According to r2SCAN meta-GGA, a substitutional lead atom (Pb(Rh)) in Rh (site fraction 1/27) has an energy of substitution of 0.92 eV. According to DFT-LDA, tin replacing gallium (Sn(Ga)) (site 3 of 3) in Ga3Al5P4As4 [P1] (site fraction 1/6) has a calculated widest band gap in the vicinity of the Fermi level of 1.114 eV and a calculated ε(lowest unoccupied) − ε(highest occupied) of 0.000 eV. At the r²SCAN+SOC level, Hf2TaNbN2 [P4mm] shows an electronic DOS in a window of about ±0.4 eV centered on the Fermi energy of 0.443 states/eV per atom and an energy of mixing ΔE_mix (reference states: HfNbN and HfTaN, both in space group P4/nmm) of 0.075 meV per atom. According to HISS, BaScCuTe3 [P21/m] has a calculated widest band gap in the vicinity of the Fermi level of 1.090 eV and a calculated ε(lowest unoccupied) − ε(highest occupied) of 1.090 eV. At the DFT (PBEsol) level, Sr4Si3GeF4 [Pm] shows an E_f of -2.14 eV per atom. At the r2SCAN meta-GGA level, antimony replacing phosphorus (Sb(P)) (9-fold site) in MgCo6P4 [P-6m2] (site fraction 1/12) shows an electronic DOS in a window of about ±0.4 eV centered on the Fermi energy of 0.587 states/eV per atom. At the MACE-MPA-0 (machine-learned potential) level, ZrNb3C3 [R3m] shows a lowest ω_opt(Γ) (< 0 if imaginary) of 77.06 cm-1. At the r²SCAN+SOC level, molybdenum replacing niobium (Mo(Nb)) in Hf2ZrNbN4 [Pmm2] (site fraction 1/4) shows an electronic DOS in a window of about ±0.4 eV centered on the Fermi energy of 0.324 states/eV per atom. At the DFT (PBEsol) level, a neutral Ru vacancy in CeRu4P12 [Im-3] (34-atom cell) shows an average outward displacement of the defect's nearest neighbors of -0.028 Å and a maximum host-atom displacement Δr_max of 0.041 Å. According to DFT (PBEsol), a neutral indium antisite on the ruthenium site (In(Ru)) (next to 6 Ru and 8 Ta) in Ta2Ru3In [P4/mmm] (pure-element reservoirs, 24-atom supercell) has a formation enthalpy of 2.38 eV. At the AM05 level, a neutral missing indium atom (V(In)) (site 1 of 2) in In2Al2BAs5 [R3m] (calculated in a cell of 40 atoms) (remark: doubtful: the moment doesn't fit the electron count, so bands are partly filled on this k-mesh) shows a calculated ε(lowest unoccupied) − ε(highest occupied) of 0.000 eV. At the DFT (PBEsol) level, Mo3WRh8 [Cm] shows an E_f of -0.27 eV per atom. According to r2SCAN meta-GGA, the (11-20) Rh2Co3 surface [R-3m] (thickness t = 10.3 Å) has a total magnetic moment per atom of 1.49 μ_B/atom. According to PET-OMat-S (machine-learned potential), the (10-10) MnNi5 surface [P-62m] (thickness t = 7.4 Å) has a surface formation energy of 2.47 J/m^2. At the r²SCAN+rVV10 level, W2MoS4Te2 [Cm] shows an average electron effective mass of 0.62 mₑ. At the DFT (PBEsol) level, Y5P4S [I4/m] shows an atomic volume of 21.7 Å3/atom.